Computed values

- BaSrAl4 (F-43m): DFT (LDA) density of states within about 0.4 eV of the Fermi level 0.524 states/eV per atom